{"compound": "TeSe2O6", "space_group": "P21/c", "system": "electrons", "method": "r²SCAN + SOC", "S (300 K, doping 1e+18 cm⁻³) [uV/K]": -415, "S (300 K, doping 1e+19 cm⁻³) [uV/K]": -227, "S (300 K, doping 1e+20 cm⁻³) [uV/K]": -99, "S (300 K, doping 1e+21 cm⁻³) [uV/K]": -54}
{"compound": "CuAu-I-type AsGa2Sb", "system": "mobile holes (h⁺)", "method": "HSE06 + SOC", "S (300 K, doping 1e+18 cm⁻³) [uV/K]": 336, "S (300 K, doping 1e+19 cm⁻³) [uV/K]": 182, "S (300 K, doping 1e+20 cm⁻³) [uV/K]": 76}
{"compound": "PdAu2F6", "space_group": "P-1", "system": "holes", "method": "HSE06 + SOC", "remark": "The holes are so heavy that they may hop rather than move in bands, which the calculation assumes", "S (300 K, doping 1e+18 cm⁻³) [uV/K]": 738, "S (300 K, doping 1e+19 cm⁻³) [uV/K]": 540, "S (300 K, doping 1e+20 cm⁻³) [uV/K]": 345, "S (300 K, doping 1e+21 cm⁻³) [uV/K]": 170}
{"compound": "Pt2Se3Te", "space_group": "C2/m", "system": "mobile holes (h⁺)", "method": "r²SCAN + SOC", "remark": "The undoped crystal's own electrons and holes change the coefficient by 10 μV/K or more up to 10²⁰ per cm³ at 300 K, up to 10²⁰ at 600 K and up to 10²¹ at 900 K, and the second set's often at heavier doping and lower temperature too. Those values, of which some even have their sign reversed, hang on the gap, and on giving electrons and holes the same relaxation time. r2SCAN usually makes a gap too narrow. HSE06 gives these bands a gap of 0.30 eV", "S (300 K, doping 1e+18 cm⁻³) [uV/K]": -52, "S (300 K, doping 1e+19 cm⁻³) [uV/K]": 58, "S (300 K, doping 1e+20 cm⁻³) [uV/K]": 186, "S (300 K, doping 1e+21 cm⁻³) [uV/K]": 32}
{"compound": "LaP5", "space_group": "P21/m", "system": "electrons as charge carriers", "method": "HSE06 + SOC", "S (300 K, doping 1e+18 cm⁻³) [uV/K]": -501, "S (300 K, doping 1e+19 cm⁻³) [uV/K]": -303, "S (300 K, doping 1e+20 cm⁻³) [uV/K]": -121, "S (300 K, doping 1e+21 cm⁻³) [uV/K]": -28}
{"compound": "orthorhombic Ge2Mo", "system": "mobile holes (h⁺)", "method": "r²SCAN + SOC", "remark": "The undoped crystal's own electrons and holes change the coefficient by 10 μV/K or more up to 10²¹ per cm³ at 300 K, up to 10²¹ at 600 K and up to 10²¹ at 900 K, and the second set's often at heavier doping and lower temperature too. Those values, of which some even have their sign reversed, hang on the overlap, and on giving electrons and holes the same relaxation time. HSE06 gives these bands no gap", "S (300 K, doping 1e+18 cm⁻³) [uV/K]": 3, "S (300 K, doping 1e+19 cm⁻³) [uV/K]": 3, "S (300 K, doping 1e+20 cm⁻³) [uV/K]": 6, "S (300 K, doping 1e+21 cm⁻³) [uV/K]": 22}
{"compound": "BeCd3S4", "space_group": "I-42m", "system": "electrons as charge carriers", "method": "r²SCAN + SOC", "S (300 K, doping 1e+18 cm⁻³) [uV/K]": -293, "S (300 K, doping 1e+19 cm⁻³) [uV/K]": -121, "S (300 K, doping 1e+20 cm⁻³) [uV/K]": -32}
{"compound": "Na2O3Sn", "space_group": "C2/c", "system": "electrons as charge carriers", "method": "r²SCAN + SOC", "S (300 K, doping 1e+18 cm⁻³) [uV/K]": -359, "S (300 K, doping 1e+19 cm⁻³) [uV/K]": -173, "S (300 K, doping 1e+20 cm⁻³) [uV/K]": -50}
{"compound": "La3(BO3)S3", "space_group": "P-1", "system": "holes", "method": "HSE06 + SOC", "S (300 K, doping 1e+18 cm⁻³) [uV/K]": 513, "S (300 K, doping 1e+19 cm⁻³) [uV/K]": 319, "S (300 K, doping 1e+20 cm⁻³) [uV/K]": 151, "S (300 K, doping 1e+21 cm⁻³) [uV/K]": 38}
{"compound": "Sr2CaBi2", "space_group": "P-3m1", "system": "electrons", "method": "HSE06 + SOC", "S (300 K, doping 1e+18 cm⁻³) [uV/K]": -191, "S (300 K, doping 1e+19 cm⁻³) [uV/K]": -66, "S (300 K, doping 1e+20 cm⁻³) [uV/K]": -51}
{"compound": "AlSb", "space_group": "P42/mnm", "system": "electrons", "method": "r²SCAN + SOC", "remark": "The undoped crystal's own electrons and holes change the coefficient by 10 μV/K or more up to 10¹⁸ per cm³ at 900 K, and the second set's often at heavier doping and lower temperature too. Those values hang on the gap, and on giving electrons and holes the same relaxation time. r2SCAN usually makes a gap too narrow. HSE06 gives these bands a gap of 1.12 eV", "S (300 K, doping 1e+18 cm⁻³) [uV/K]": -374, "S (300 K, doping 1e+19 cm⁻³) [uV/K]": -187, "S (300 K, doping 1e+20 cm⁻³) [uV/K]": -73, "S (300 K, doping 1e+21 cm⁻³) [uV/K]": -43}
{"compound": "Ge2TeSe", "space_group": "R-3m", "system": "holes", "method": "HSE06 + SOC", "S (300 K, doping 1e+18 cm⁻³) [uV/K]": 255, "S (300 K, doping 1e+19 cm⁻³) [uV/K]": 104, "S (300 K, doping 1e+20 cm⁻³) [uV/K]": 60}
{"compound": "Ga2P4Sr3", "space_group": "C2/c", "system": "electrons as charge carriers", "method": "HSE06 + SOC", "S (300 K, doping 1e+18 cm⁻³) [uV/K]": -464, "S (300 K, doping 1e+19 cm⁻³) [uV/K]": -273, "S (300 K, doping 1e+20 cm⁻³) [uV/K]": -136, "S (300 K, doping 1e+21 cm⁻³) [uV/K]": -75}
{"compound": "C18H12N6O4Zn", "space_group": "C2", "system": "mobile holes (h⁺)", "method": "r²SCAN + SOC", "remark": "The holes are so heavy that they may hop rather than move in bands, which the calculation assumes", "S (300 K, doping 1e+18 cm⁻³) [uV/K]": 685, "S (300 K, doping 1e+19 cm⁻³) [uV/K]": 487, "S (300 K, doping 1e+20 cm⁻³) [uV/K]": 292, "S (300 K, doping 1e+21 cm⁻³) [uV/K]": 115}
{"compound": "HgMgSe2", "space_group": "Pmn21", "system": "mobile holes (h⁺)", "method": "r²SCAN + SOC", "remark": "The undoped crystal's own electrons and holes change the coefficient by 10 μV/K or more up to 10¹⁸ per cm³ at 900 K, and the second set's often at heavier doping and lower temperature too. Those values hang on the gap, and on giving electrons and holes the same relaxation time. r2SCAN usually makes a gap too narrow. HSE06 gives these bands a gap of 1.31 eV", "S (300 K, doping 1e+18 cm⁻³) [uV/K]": 522, "S (300 K, doping 1e+19 cm⁻³) [uV/K]": 324, "S (300 K, doping 1e+20 cm⁻³) [uV/K]": 130, "S (300 K, doping 1e+21 cm⁻³) [uV/K]": 29}
{"compound": "AlNdO3 perovskite", "space_group": "R-3c", "system": "mobile holes (h⁺)", "method": "HSE06", "S (300 K, doping 1e+18 cm⁻³) [uV/K]": 704, "S (300 K, doping 1e+19 cm⁻³) [uV/K]": 506, "S (300 K, doping 1e+20 cm⁻³) [uV/K]": 311, "S (300 K, doping 1e+21 cm⁻³) [uV/K]": 138}
{"compound": "C18H24CdN10O6", "space_group": "P-1", "system": "electrons as charge carriers", "method": "r²SCAN + SOC", "remark": "The electrons are so heavy that they may hop rather than move in bands, which the calculation assumes", "S (300 K, doping 1e+18 cm⁻³) [uV/K]": -746, "S (300 K, doping 1e+19 cm⁻³) [uV/K]": -548, "S (300 K, doping 1e+20 cm⁻³) [uV/K]": -349, "S (300 K, doping 1e+21 cm⁻³) [uV/K]": -148}
{"compound": "CSc3Tl", "space_group": "Pm-3m", "system": "electrons as charge carriers", "method": "HSE06 + SOC", "S (300 K, doping 1e+18 cm⁻³) [uV/K]": -43, "S (300 K, doping 1e+19 cm⁻³) [uV/K]": -49, "S (300 K, doping 1e+20 cm⁻³) [uV/K]": -64, "S (300 K, doping 1e+21 cm⁻³) [uV/K]": -43}
{"compound": "Ag2MoO4", "space_group": "Fd-3m", "system": "electrons", "method": "r²SCAN + SOC", "S (300 K, doping 1e+18 cm⁻³) [uV/K]": -479, "S (300 K, doping 1e+19 cm⁻³) [uV/K]": -284, "S (300 K, doping 1e+20 cm⁻³) [uV/K]": -115, "S (300 K, doping 1e+21 cm⁻³) [uV/K]": -69}
{"compound": "Al2BaO14P4", "space_group": "P-1", "system": "mobile holes (h⁺)", "method": "HSE06 + SOC", "S (300 K, doping 1e+18 cm⁻³) [uV/K]": 724, "S (300 K, doping 1e+19 cm⁻³) [uV/K]": 526, "S (300 K, doping 1e+20 cm⁻³) [uV/K]": 328, "S (300 K, doping 1e+21 cm⁻³) [uV/K]": 135}
{"compound": "F6GeSn2", "space_group": "P-1", "system": "mobile holes (h⁺)", "method": "HSE06 + SOC", "S (300 K, doping 1e+18 cm⁻³) [uV/K]": 632, "S (300 K, doping 1e+19 cm⁻³) [uV/K]": 434, "S (300 K, doping 1e+20 cm⁻³) [uV/K]": 240, "S (300 K, doping 1e+21 cm⁻³) [uV/K]": 70}
{"compound": "hexagonal BiPO4", "space_group": "P3121", "system": "holes", "method": "HSE06 + SOC", "S (300 K, doping 1e+18 cm⁻³) [uV/K]": 713, "S (300 K, doping 1e+19 cm⁻³) [uV/K]": 514, "S (300 K, doping 1e+20 cm⁻³) [uV/K]": 316, "S (300 K, doping 1e+21 cm⁻³) [uV/K]": 121}
{"compound": "ZnGa2O4", "space_group": "Imma", "system": "holes", "method": "HSE06 + SOC", "S (300 K, doping 1e+18 cm⁻³) [uV/K]": 742, "S (300 K, doping 1e+19 cm⁻³) [uV/K]": 544, "S (300 K, doping 1e+20 cm⁻³) [uV/K]": 346, "S (300 K, doping 1e+21 cm⁻³) [uV/K]": 146}
{"compound": "Cd2OS", "space_group": "Cmc21", "system": "electrons", "method": "r²SCAN + SOC", "remark": "The undoped crystal's own electrons and holes change the coefficient by 10 μV/K or more up to 10¹⁸ per cm³ at 600 K and up to 10¹⁹ at 900 K, and the second set's often at heavier doping and lower temperature too. Those values hang on the gap, and on giving electrons and holes the same relaxation time. r2SCAN usually makes a gap too narrow. HSE06 gives these bands a gap of 1.06 eV", "S (300 K, doping 1e+18 cm⁻³) [uV/K]": -229, "S (300 K, doping 1e+19 cm⁻³) [uV/K]": -81, "S (300 K, doping 1e+20 cm⁻³) [uV/K]": -24}